With r2SCAN ΔSCF on r2SCAN+rVV10 geometries, we obtain for a surface O atom (bonded to H and Si, and to Cu of the adsorbate; level with the adsorbate-free surface's top heavy atom) beside the adsorbed product of the step O-H* + Cu(dmap)2 → O-Cu(dmap)* + Hdmap (dmap = 1-dimethylamino-2-propoxo) on α-cristobalite SiO2(101) surface with 4.9 single silanol groups per nm² (coverage 0.61 × 10¹⁴ cm⁻²) (remark: its lab check passed, but had no case like this; the product may have lower forms) a BE(O 1s) relative to E_vac of the surface prior to adsorption (single-line experimental calibration) of 538.89 eV, a binding energy offset of the oxygen 1s photoemission peak from the substrate's own peak of 0.92 eV, an initial-state part of BE(O 1s) − BE(substrate O 1s) of 0.86 eV and a ΔBE_final(O 1s) vs. substrate peak of 0.06 eV. Calculations on a surface O atom (bonded to 3 Ti, and to Hf of the adsorbate; 0.8 Å below the adsorbate-free surface's top heavy atom) beside intact adsorbed HfCl4 on clean anatase-TiO2(101) slab (coverage 0.86 × 10¹⁴ cm⁻²) with HSE06 ΔSCF on r2SCAN+rVV10 geometries (remark: its lab check passed, but had no case like this) yield a BE(O 1s) relative to E_vac of the surface prior to adsorption (single-line experimental calibration) of 535.77 eV and a binding energy offset of the oxygen 1s photoemission peak from the substrate's own peak of 0.12 eV. Calculations on an O atom (bonded to 1 Si at 1.57 Å and 1 La at 2.19 Å with an angle of 148°; bonded to the added La; 3.7 Å into the amorphous SiO2 from the electrode's outer plane) at La on Si's site (2.8 Å into the amorphous SiO2 from the electrode's outer plane) in a stack of Ru(0001)–amorphous SiO2–Ru(0001) junction with O added at an areal density of 1.1 nm⁻² with PBEsol ΔSCF on r2SCAN geometries (remark: atoms' shifts narrowly missed their lab check; one small model of the interface; the oxide's binding energies are probably too high) yield an O 1s core-electron binding energy (CEBE) from the Fermi level, with one-line calibration to experiment of 530.28 eV. Calculations on an O atom (in CH2O; bonded to C, and to Si of the surface) of reacted HCHO (inserted into a surface Si-Si bond) on Si(100)-(2×1), with one Cl on each dimer atom (coverage 0.85 per nm²) with HSE06 ΔSCF on r2SCAN+rVV10 geometries (remark: other products may be lower) yield a BE(O 1s) relative to E_vac of the surface prior to adsorption (single-line experimental calibration) of 537.35 eV. Calculations on a surface O atom (bonded to 3 Al; accepting an H bond from O; 2.4 Å below the adsorbate-free surface's top heavy atom) beside reacted SiMe3Cl (split into C3H9Si (on O) and Cl (on Al)) on hydroxylated α-Al2O3(0001) surface with 5.1 terminal and 5.1 bridging OH groups per nm² (coverage 0.73 × 10¹⁴ cm⁻²) with r2SCAN ΔSCF on r2SCAN+rVV10 geometries (remark: its lab check passed, but had no case like this; other products may be lower) yield a BE(O 1s) relative to E_vac of the surface prior to adsorption (single-line experimental calibration) of 536.36 eV, a binding energy offset of the oxygen 1s photoemission peak from the substrate's own peak of -0.16 eV, an initial-state part of BE(O 1s) − BE(substrate O 1s) of -0.33 eV and a ΔBE_final(O 1s) vs. substrate peak of 0.17 eV. With PBEsol ΔSCF on r2SCAN+rVV10 geometries, we obtain for an O atom (in C5O5W; bonded to C; O-C 1.14 Å; one of 2 alike) of the adsorbed product of the step W(CO)6 → W(CO)5* + CO on hydroxyl-covered monoclinic HfO2(-111) with OH densities of 2.3 nm⁻² (terminal) and 2.3 nm⁻² (bridging) (coverage 0.76 × 10¹⁴ cm⁻²) (remark: its lab check passed, but had no case like this; the product may have lower forms) a BE(O 1s) relative to E_vac of the surface prior to adsorption (single-line experimental calibration) of 538.48 eV and a binding energy offset of the oxygen 1s photoemission peak from the substrate's own peak of 3.13 eV. With r2SCAN ΔSCF on r2SCAN+rVV10 geometries, we obtain for a surface O atom (bonded to 3 Zr, and to Si of the adsorbate; 1.0 Å below the adsorbate-free surface's top heavy atom) beside intact adsorbed SiH2Cl2 on hydroxyl-covered monoclinic ZrO2(-111) with a bridging OH density of 4.5 × 10¹⁴ cm⁻² (coverage 0.75 × 10¹⁴ cm⁻²) (remark: its lab check passed, but had no case like this; at best metastable, as a reacted form is lower; a bond of the surface opens) a BE(O 1s) relative to E_vac of the surface prior to adsorption (single-line experimental calibration) of 535.11 eV, a binding energy offset of the oxygen 1s photoemission peak from the substrate's own peak of 0.44 eV, an initial-state part of BE(O 1s) − BE(substrate O 1s) of 0.16 eV and a ΔBE_final(O 1s) vs. substrate peak of 0.28 eV. With r2SCAN ΔSCF on r2SCAN+rVV10 geometries, we obtain for an O atom (bonded to 4 Cu of the surface) of reacted N2O (split into N2 (on Cu) and O (on Cu)) on adsorbate-free Cu (100) facet (coverage 0.99 × 10¹⁴ cm⁻²) (remark: other products may be lower) an EB(O 1s) (EF = 0, calibrated to one experimental line) of 529.26 eV. With r2SCAN ΔSCF on r2SCAN+rVV10 geometries, we obtain for a surface O atom (bonded to 3 La, and to Mo of the adsorbate; 0.8 Å below the adsorbate-free surface's top heavy atom) beside intact adsorbed MoO2Cl2 on hydroxylated hexagonal La2O3(0001), with 10.0 OH per nm² (coverage 0.83 per nm²) (remark: its lab check passed, but had no case like this; one of several forms of this termination; the surface is metastable, as it has a lower form; partly dissociated, with a bond stretched by over 18%; a bond of the surface opens; a little less sure, as it converged slowly) a BE(O 1s) relative to E_vac of the surface prior to adsorption (single-line experimental calibration) of 533.86 eV. With r2SCAN ΔSCF on r2SCAN+rVV10 geometries, we obtain for an O atom (in O2Ru; bonded to Ru, and to 3 Ti of the surface; one of 2 alike) of reacted RuO4 (split into ORu (on Ti) and 3 × O (on Ti)) on bare Ti(0001) (coverage 0.84 per nm²) (remark: its lab check passed, but had no case like this; other products may be lower) an EB(O 1s) (EF = 0, calibrated to one experimental line) of 530.75 eV. Calculations on a surface O atom (bonded to H and Zn, and to O of the adsorbate; donating an H bond to O; 0.5 Å above the adsorbate-free surface's top heavy atom) beside adsorbed atomic O on hydroxylated (0001) surface of wurtzite ZnO with 5.6 bridging OH groups per nm² (coverage 0.92 × 10¹⁴ cm⁻²) with HSE06 ΔSCF on r2SCAN+rVV10 geometries (remark: the slab has an unscreened polarization field; the slab's own field lowers the top's lines by roughly 0.2 eV against the substrate's; a bond of the surface opens; less sure, as electrons probably drifted into a level that the hole pulls down) yield a BE(O 1s) relative to E_vac of the surface prior to adsorption (single-line experimental calibration) of 535.76 eV and a binding energy offset of the oxygen 1s photoemission peak from the substrate's own peak of 2.65 eV. With LAK ΔSCF on r2SCAN geometries, we obtain for an O atom (bonded to 1 Si at 1.66 Å and 3 Al at 1.96 to 2.05 Å; bonded to the added Si; 3.2 Å into the amorphous Al2O3 from the electrode's outer plane) at Si on Al's site (3.1 Å into the amorphous Al2O3 from the electrode's outer plane) in a stack of W(110)–amorphous Al2O3–W(110) junction with O added at an areal density of 6.2 nm⁻² (remark: atoms' shifts narrowly missed their lab check; one small model of the interface; the stack has a lower, rebuilt form; includes a wider rearrangement of the stack; the oxide's binding energies are probably too high) an O 1s core-electron binding energy (CEBE) from the Fermi level, with one-line calibration to experiment of 533.19 eV. Calculations on an O atom (bonded to C and Si; one of 2 alike) of intact adsorbed Si(OEt)4 on bare GaAs(110) (coverage 0.74 per nm²) with HSE06 ΔSCF on r2SCAN+rVV10 geometries (remark: its lab check passed, but had no case like this) yield a BE(O 1s) relative to E_vac of the surface prior to adsorption (single-line experimental calibration) of 537.81 eV. Calculations on an O atom (bonded to C, and to Si of the surface) of intact adsorbed CO2 on bare Si0.5Ge0.5(100) in the p(2×2) buckled-dimer reconstruction (coverage 0.82 × 10¹⁴ cm⁻²) with PBEsol ΔSCF on r2SCAN+rVV10 geometries (remark: one random arrangement of the alloy) yield a BE(O 1s) relative to E_vac of the surface prior to adsorption (single-line experimental calibration) of 536.59 eV. Calculations on an O atom (bonded to H and C; donating an H bond to O) of intact adsorbed hexafluoroacetylacetone (enol) on p(2×2) asymmetric-dimer reconstruction of clean Ge(100) (coverage 0.78 × 10¹⁴ cm⁻²) with r2SCAN ΔSCF on r2SCAN+rVV10 geometries (remark: its lab check passed, but had no case like this) yield a BE(O 1s) relative to E_vac of the surface prior to adsorption (single-line experimental calibration) of 537.27 eV. Calculations on a surface O atom (bonded to 3 In, and to Si of the adsorbate; 0.2 Å above the adsorbate-free surface's top heavy atom) beside reacted SiH2I2 (split into H2ISi (on O) and I (on In)) on clean In2O3(111) (bixbyite, space group Ia-3) (coverage 0.56 × 10¹⁴ cm⁻²) with HSE06 ΔSCF on r2SCAN+rVV10 geometries (remark: its lab check passed, but had no case like this; other products may be lower) yield a BE(O 1s) relative to E_vac of the surface prior to adsorption (single-line experimental calibration) of 536.65 eV and a binding energy offset of the oxygen 1s photoemission peak from the substrate's own peak of 1.75 eV. Calculations on an O atom (bonded to 3 Ir of the surface) of the adsorbed product of the step OMe* → O* + CH3* (earlier: OMe is adsorbed alone) on bare Ir(111) (coverage 0.98 per nm²) with PBEsol ΔSCF on r2SCAN+rVV10 geometries (remark: the product may have lower forms) yield an EB(O 1s) (EF = 0, calibrated to one experimental line) of 530.48 eV. Calculations on a surface O atom (bonded to 3 Ru, and to Ga of the adsorbate; 0.1 Å above the adsorbate-free surface's top heavy atom) beside intact adsorbed GaCl3 on Ru(0001), with a quarter layer of O in hcp hollows (2×2) (coverage 0.99 per nm²) with RPBE ΔSCF on r2SCAN+rVV10 geometries (remark: its lab check passed, but had no case like this; at best metastable, as a reacted form is lower) yield an EB(O 1s) (EF = 0, calibrated to one experimental line) of 530.82 eV. Calculations on an O atom (in C2H5O; bonded to C, and to Si of the surface) of reacted EtOH (split into C2H5O (on Si) and H (on C)) on clean 4H-SiC(11-20) surface (coverage 0.93 × 10¹⁴ cm⁻²) with PBEsol ΔSCF on r2SCAN+rVV10 geometries (remark: other products may be lower) yield a BE(O 1s) relative to E_vac of the surface prior to adsorption (single-line experimental calibration) of 536.63 eV. Calculations on an O atom (bonded to 1 Ti at 2.04 Å, 2 Hf at 2.12 to 2.20 Å and 1 La at 2.51 Å; bonded to the added La; 2.1 Å into the amorphous HfO2 from the electrode's outer plane) at La on Hf's site (2.7 Å into the amorphous HfO2 from the electrode's outer plane) in a stack of amorphous HfO2 between Ti3AlC(001) electrodes with PBEsol ΔSCF on r2SCAN geometries (remark: atoms' shifts narrowly missed their lab check; one small model of the interface; the stack's own moments are left out; the oxide's binding energies are probably too high) yield an O 1s core-electron binding energy (CEBE) from the Fermi level, with one-line calibration to experiment of 531.38 eV. Calculations on an O atom (bonded to C and Si, and to Ti of the surface; O-C 1.43 Å, O-Si 1.70 Å, O-surface Ti 2.21 Å) of intact adsorbed Si(OEt)4 on TiN(100) (clean surface) (coverage 0.86 × 10¹⁴ cm⁻²) with r2SCAN ΔSCF on r2SCAN+rVV10 geometries (remark: its lab check passed, but had no case like this; the hole is probably overscreened in this small cell) yield an EB(O 1s) (EF = 0, calibrated to one experimental line) of 533.51 eV. Calculations on an O atom (bonded to C; O-C 1.13 Å) of intact adsorbed Mo(CO)6 on bare β-Si3N4 (0001) surface (coverage 0.67 × 10¹⁴ cm⁻²) with HSE06 ΔSCF on r2SCAN+rVV10 geometries (remark: its lab check passed, but had no case like this; the surface is metastable, as it has a lower form; at best metastable, as a reacted form is lower; less sure, as electrons probably drifted into a level that the hole pulls down) yield a BE(O 1s) relative to E_vac of the surface prior to adsorption (single-line experimental calibration) of 539.94 eV. With r2SCAN ΔSCF on r2SCAN+rVV10 geometries, we obtain for an O atom (bonded to 3 Ta of the surface; one of 3 alike) of reacted O3 (split into 3 × O (on Ta)) on bare Ta(110) (coverage 0.81 per nm²) (remark: other products may be lower) an EB(O 1s) (EF = 0, calibrated to one experimental line) of 530.53 eV. Calculations on an O atom (in CH2O; bonded to C, and to 2 Pt of the surface) of the adsorbed product of the step OMe* → H2C=O* + H* (earlier: OMe is adsorbed alone) on bare Pt(111) (coverage 0.94 per nm²) with PBEsol ΔSCF on r2SCAN+rVV10 geometries (remark: the program warned about the relaxation's electronic state; the product may have lower forms) yield an EB(O 1s) (EF = 0, calibrated to one experimental line) of 530.53 eV.